- trigonal K2Mg2Si2O7 in No. 162, (10-10) face, outermost layer KMg, subsurface 2 O: DFT (r2SCAN) surface formation energy 0.8 J m⁻²
- BaLa2MnS5 in I4/mcm, (102) surface, ending in La over S: DFT (r2SCAN) surface formation energy 0.7 J m⁻²
- tetragonal Nb5Ga3 in No. 140, (101) face, outermost layer Nb, subsurface Ga: DFT (r2SCAN) surface formation energy 2.3 J m⁻²
- tetragonal TiNbIr2 in No. 123, (001) face, outermost layer a half-occupied layer of Ti, subsurface Ir: DFT (r2SCAN) surface formation energy 2.9 J m⁻²